| compound | case | theory | remark | result |
|---|---|---|---|---|
| Al-on-Ga substitutional defect near the amorphous Al2O3/amorphous InGa3Zn2O8 heterointerface | 0.3 Å into the amorphous InGa3Zn2O8 from interface 1, at a site bonded to 4 O, Fermi level at the VBM of amorphous InGa3Zn2O8, against fcc Al and α-Ga | HSE06 | one site in one model; a hybrid's energy for a metal is a doubtful reference; not checked against measurements | formation energy for a defect charge of 0 -2.69 eV |
| SiF2I/C54-TiSi2(111) (Si-terminated) | - | optB88-vdW//rev-vdW-DF2 | the same calculation in rev-vdW-DF2 missed its lab check | ΔEf [HF(g)/SiH4(g)/HI(g)/H2(g) reference] -4.11 eV |
| Rh(EtCp)(CO) adsorbed on Rh(111) | - | RPBE//rev-vdW-DF2 | the same calculation in rev-vdW-DF2 missed its lab check | energy of formation from Rh(s), CH4(g), H2O(g) and H2(g) 9.06 eV |
| C atom adsorbed on the Ni/Si-terminated (111) surface of NiSi | - | RPBE//rev-vdW-DF2 | the same calculation in rev-vdW-DF2 missed its lab check; the surface itself rearranges | ΔEf [CH4(g)/H2(g) reference] 2.26 eV |
| V_O near the a-HfO2/a-In2O3 interface | site with 2 Hf and 2 In neighbors in amorphous In2O3, 0.3 Å away from interface 2, electron chemical potential at the a-In2O3 VBM, with respect to O2 molecules | HISS | one site in one model; the defect moves or rebonds away from this site; not converged with the cell's size; a lower structure may be missing; not checked against measurements | formation energy for a defect charge of +2 -3.46 eV |
| near-interfacial H_i defect in an a-HfO2/a-InGa3Zn2O8 stack | z = 0.9 Å into a-InGa3Zn2O8 (z = 0 at interface 2), nearest bonded atoms 1 O at q = +1, 1 Hf and 2 Zn at q = -1, εF = ε_VBM of a-InGa3Zn2O8, μ set by molecular H2 | HISS | one site in one model; not checked against measurements | formation energy for a defect charge of +1 -3.61 eV; formation energy for a defect charge of -1 4.63 eV |
| Ta(NH2)(HF)F2 adsorbed on the N-terminated (10-11) surface of ε-TaN | - | rev-vdW-DF2 | this method missed its lab check; some starts fell apart, so it may be short-lived | energy of formation from Ta(s), HF(g), NH3(g) and H2(g) -5.43 eV |
| hole-induced peroxide defect (self-trapped holes, net charge +2) in amorphous In-Ga-Zn oxide of atomic ratio In:Ga:Zn = 3:2:1 | on atoms within a few Å of an O site at the VBM, initially bonded to Zn (1.89 Å), Zn (1.95 Å) and In (2.00 Å), EF at the CBM, relative to the defect-free film | DD-PBE0 | a learned potential made the glass; not checked against measurements, and a related check on crystals missed; one site in one model | energy of formation for charge state +2 4.07 eV |
| Mo((CH3)3CN)2(CH3NCH2)(N(CH3)2) adsorbed on Mo(321) | - | optB88-vdW//rev-vdW-DF2 | the same calculation in rev-vdW-DF2 missed its lab check; some starts fell apart, so it may be short-lived | energy of formation from Mo(s), CH4(g), NH3(g) and H2(g) 4.87 eV |
| CH3C(O)NC adsorbed on Co(0001) | - | RPBE//rev-vdW-DF2 | the same calculation in rev-vdW-DF2 missed its lab check | ΔEf [CH4(g)/NH3(g)/H2O(g)/H2(g) reference] 4.93 eV |
| one added water molecule (whole or as two hydroxyls) in amorphous In-Ga-Zn oxide (In:Ga:Zn = 2:1:2) | at a site beside a void where it rests at charge 0 as two hydroxyls, with O bonded to Ga at 2.10 Å, Zn at 2.19 Å, In at 2.28 Å, and O bonded to Ga at 1.92 Å, Zn at 2.20 Å, In at 2.22 Å, Fermi level at the conduction band minimum, against water vapour | HSE06 | a learned potential made the glass; not checked against measurements, and a related check on crystals missed; without dispersion; one site in one model | energy of formation for charge state 0 -0.31 eV |
| hydrogen adatom on nitrogen-precovered ruthenium (0001) (3.9 × 10¹⁴ N atoms/cm²) | supercell area of 1.02 nm² | r2SCAN+rVV10//rev-vdW-DF2 | the same calculation in rev-vdW-DF2 missed its lab check on clean surfaces; the search may have missed a lower arrangement of the layer | formation energy with H2(g) as the reference state -0.56 eV; change in adsorbate binding energy from the clean surface (positive = weakened, negative = strengthened) 0.16 eV |
| SiI2N(C(CH3)(NCH3))(CH3) adsorbed on Si-terminated NiSi2(111) | - | optB88-vdW//rev-vdW-DF2 | the same calculation in rev-vdW-DF2 missed its lab check | formation energy against CH4(g), NH3(g), SiH4(g), HI(g) and H2(g) 0.75 eV |
| SiOC(CH3)(CHC(CH3)(O)) on Ir(111) | - | RPBE//rev-vdW-DF2 | the same calculation in rev-vdW-DF2 missed its lab check | ΔEf [CH4(g)/H2O(g)/SiH4(g)/H2(g) reference] 5.26 eV |
| N on O's site in amorphous In-Ga-Zn oxide (In:Ga:Zn = 1:1:4) | mean over sites, Fermi level at the conduction band minimum, against ½N2 and ½O2 | r2SCAN | a learned potential made the glass; not checked against measurements, and a related check on crystals missed; a single hole may be bound too weakly | energy of formation for charge state 0 4.50 eV |
| Ir(acac)(CO) adsorbed on Si-terminated IrSi(011) (axes b < a < c) | acac: acetylacetonate | r2SCAN+rVV10//rev-vdW-DF2 | the same calculation in rev-vdW-DF2 missed its lab check | energy of formation from Ir(s), CH4(g), H2O(g) and H2(g) 5.12 eV |
| CH3CH2CH2/CoSi2(111) (Si-terminated) | - | optB88-vdW//rev-vdW-DF2 | the same calculation in rev-vdW-DF2 missed its lab check | ΔEf [CH4(g)/H2(g) reference] 1.27 eV |
| CH2C on Pt(111) | - | optB88-vdW//rev-vdW-DF2 | the same calculation in rev-vdW-DF2 missed its lab check | ΔEf [CH4(g)/H2(g) reference] 1.68 eV |
| amorphous indium gallium zinc oxide (In:Ga:Zn = 3:1:1 in atomic ratio) with interstitial fluorine | site-averaged, Fermi level at the conduction band minimum (n-type limit), ½F2 reference | HISS | a learned potential made the glass; not checked against measurements | energy of formation for charge state -1 -3.53 eV |
| Al(CH3CH(CH2)CH3) adsorbed on Al/Sc-terminated Al3Sc(111) precovered with 13.8 Al per nm² | supercell area of 1.16 nm² | rev-vdW-DF2 | this method missed its lab check on clean surfaces | E_f [reference phases: Al(s), CH4(g), H2(g)] 2.10 eV; change in adsorbate binding energy from the clean surface (positive = weakened, negative = strengthened) 0.28 eV |
| CHCHCCHCO on Cu(111) | - | RPBE//rev-vdW-DF2 | the same calculation in rev-vdW-DF2 missed its lab check | E_form (ref. CH4(g), H2O(g), H2(g)) 9.91 eV |
| O interstitial in amorphous InGaZnO4 | site with a peroxide configuration at q = 0, O–Ga = 1.88 Å and O–Zn = 2.07 Å on one O, O–Zn = 2.00 and 2.22 Å on the other, EF at the CBM, referenced to ½O2 | r2SCAN | a learned potential made the glass; not checked against measurements, and a related check on crystals missed; one site in one model; includes a lasting rearrangement of the glass | energy of formation for charge state -2 -0.78 eV |
| O_i defect in amorphous In-Zn oxide, cation ratio In:Zn = 5:1 | peroxo site, q = 0 geometry: d(O–Zn) = 1.95 Å, d(O–In) = 2.36 Å, d(O′–Zn) = 2.12 Å, d(O′–In) = 2.15 Å, EF = EC, vs. ½O2 | HISS | a learned potential made the glass; not checked against measurements, and a related check on crystals missed; a single hole may be bound too weakly; one site in one model | energy of formation for charge state -1 0.48 eV |
| cyclo[CCHCHCHCHCH] adsorbed on Al-terminated γ-TiAl(110) | - | r2SCAN+rVV10//rev-vdW-DF2 | the same calculation in rev-vdW-DF2 missed its lab check; the slab's lower magnetic state isn't used | ΔEf [CH4(g)/H2(g) reference] 7.60 eV |
| CH3CH2CH2 adsorbed on Si-terminated Mo3Si(110) | - | RPBE//rev-vdW-DF2 | the same calculation in rev-vdW-DF2 missed its lab check | ΔEf [CH4(g)/H2(g) reference] 2.22 eV |
| TiCl2 adsorbed on Si-terminated TiSi(210) (axes b < c < a) | - | rev-vdW-DF2 | this method missed its lab check | E_f [reference phases: Ti(s), HCl(g), H2(g)] -4.00 eV |
| Cl on O's site in amorphous In-Ga-Zn oxide (In:Ga:Zn = 2:3:1) | at an O site originally bonded to Ga at 1.84 Å, Ga at 1.85 Å, In at 2.16 Å, Fermi level at the conduction band minimum, against ½Cl2 and ½O2 | r2SCAN | a learned potential made the glass; not checked against measurements; one site in one model | energy of formation for charge state +1 2.02 eV |
| Al(acac)(CH3) adsorbed on Al/Ir-terminated IrAl(110) | acac: acetylacetonate | optB88-vdW//rev-vdW-DF2 | the same calculation in rev-vdW-DF2 missed its lab check | energy of formation from Al(s), CH4(g), H2O(g) and H2(g) 1.47 eV |
| atomic Cu adsorbed on Al-terminated θ-CuAl2(001) precovered with 9.6 Cl per nm² | supercell area of 1.46 nm² | r2SCAN+rVV10//rev-vdW-DF2 | the same calculation in rev-vdW-DF2 missed its lab check on clean surfaces; the surface itself rearranges; the layer rearranges into a lower form than its reference; an adsorbed atom has sunk below the surface; an adsorbed state may be short-lived; may include a further rebuilding of the surface | formation energy relative to Cu(s) -0.41 eV; change in adsorbate binding energy from the clean surface (positive = weakened, negative = strengthened) -0.81 eV |
| Al/Co-terminated CoAl(110) with adsorbed CCHCHCHCCC | - | RPBE//rev-vdW-DF2 | the same calculation in rev-vdW-DF2 missed its lab check | ΔEf [CH4(g)/H2(g) reference] 10.94 eV |
| Si(CH3)2 on Ni(111) | - | r2SCAN+rVV10//rev-vdW-DF2 | the same calculation in rev-vdW-DF2 missed its lab check | E_form (ref. CH4(g), SiH4(g), H2(g)) -0.72 eV |
| amorphous indium gallium zinc oxide (In:Ga:Zn = 2:2:1 in atomic ratio) with interstitial fluorine | fluoride site at q = -1, bond lengths F–In 2.18 and 2.46 Å, F–Ga 2.22 Å, EF at the CBM, referenced to ½F2 | DD-PBE0 | a learned potential made the glass; not checked against measurements; one site in one model | energy of formation for charge state -1 -3.66 eV |